Simulation summary

G0W0@ωB97X-D3(BJ)//ωB97X-D3(BJ) predicts that gaseous InO (name: indium monoxide) (remark: not checked against measurements) has a negative of the energy of occupied level 1 relative to vacuum, counted from the highest, degenerate levels grouped of 9.1 eV, a negative of the energy of occupied level 2 relative to vacuum, counted from the highest, degenerate levels grouped of 9.5 eV, a negative of the energy of occupied level 3 relative to vacuum, counted from the highest, degenerate levels grouped of 10.1 eV, a negative of the energy of occupied level 4 relative to vacuum, counted from the highest, degenerate levels grouped of 11.0 eV, a negative of the energy of occupied level 5 relative to vacuum, counted from the highest, degenerate levels grouped of 12.6 eV and a negative of the energy of occupied level 6 relative to vacuum, counted from the highest, degenerate levels grouped of 12.9 eV.

PBEsol on HSE06 geometries gives the Pt-Se pair (Pt(Si)–Se(Si)) in diamond cubic Si (space group Fd-3m, #227) (charge +1, spin 1/2, about C1 symmetry, nucleus: Si with 1 Pt at 2.32 Å and 3 Si at 2.33 to 2.41 Å, 2.32 Å from the atom with the most spin) (remark: sensitive to the k-mesh) a ∫(ρ↑ − ρ↓) dV over the atom's Voronoi cell of 0.050 electrons.